- isolated neutral Sc–Zn atom pair, energies in the center-of-mass system, collision at zero impact parameter, lowest state found: scalar-relativistic PBE0 (remark: not checked against measurements) r_min(E = 1 eV) 2.164 Å, r_min(E = 3 eV) 1.891 Å, r_min(E = 10 eV) 1.556 Å, r_min(E = 30 eV) 1.257 Å, r_min(E = 100 eV) 0.966 Å, r_min(E = 300 eV) 0.724 Å
- parallel bilayer of PtSe2 on GaSe in AbbA AbC stacking, site order bottom to top, uppercase = anion, coherently strained layers: HSE06-D3(BJ) on r2SCAN+rVV10 geometries (remark: not checked against measurements; sensitive to the layer spacing, which this method didn't relax) stacking energy relative to AbbA BcA 140.48 meV per unit cell
- NiSi2/Al0.67Sc0.33N/NiSi2 stack in short circuit ((0001)-oriented wurtzite film, Si-terminated (111) electrodes), 8 cation planes thick, ordered alloy with zigzag chains of the rarer cation, fluorite-type NiSi2 strained to fit the film, abrupt single-domain model, polarized from bottom to top, with one N vacancy in the outermost layer at the bottom interface, one per 83 Å², neutral cell, planes counted from the interface that the polarization points away from: r2SCAN+rVV10 (remark: not checked against measurements) polar cation–anion offset (out of plane, cation plane no. 1) 0.45 Å, polar cation–anion offset (out of plane, cation plane no. 2) 0.51 Å, polar cation–anion offset (out of plane, cation plane no. 3) 0.51 Å, polar cation–anion offset (out of plane, cation plane no. 4) 0.51 Å, polar cation–anion offset (out of plane, cation plane no. 5) 0.51 Å, polar cation–anion offset (out of plane, cation plane no. 6) 0.50 Å
- the gas-phase ligand exchange MoF6 + Al(C2H5)3 → Mo(C2H5)F5 + Al(C2H5)2F: ωB97X-D3(BJ) interatomic distance R(Al-F) of the newly created bond in the second product 1.67 Å, Mayer bond order of the new Al-F bond in the second product 1.06, Hirshfeld (stockholder) charge on the second product's Al atom 0.63 e